{"compound": "RuSi (ruthenium monosilicide)", "space_group": "Pm-3m", "system": "in compression along [100], other stresses relaxed", "method": "r2SCAN", "remark": "not checked against measurements; in r2SCAN an instability sets in before the peak", "ideal compressive strength σ_c (first local maximum in true stress) [GPa]": 103.6, "compressive ε_eng at σ_peak [%]": 16, "σ_ideal/E": 0.215}
{"compound": "ZnO (zinc oxide)", "space_group": "P63mc", "system": "wurtzite structure, in compression along [0001], other stresses relaxed", "method": "PBEsol", "remark": "not checked against measurements", "ideal compressive strength σ_c (first local maximum in true stress) [GPa]": 7.73, "compressive ε_eng at σ_peak [%]": 9.2}